compound; system; theory; remark; result
wurtzite Al0.75Sc0.25N with 2.08% La on the cation sublattice; stress-free, Al35Sc12LaN48 SQS supercell, one configuration; r2SCAN+rVV10; -; "low-frequency dielectric constant for E ⊥ c, clamped cell 9.51; ε33^S (static) 12.56"
the reaction ZnI2* → ZnI* + I* on Mo(110); -; harmonic transition-state theory on RPBE//rev-vdW-DF2; "the barrier may be far too high, as the path may not begin at the reactant's lowest pose; the path may not begin at the reactant's pose; no saddle, as the path falls straight to the products"; log10 of the reactive uptake coefficient per gas-surface collision at T = 300 °C 0.0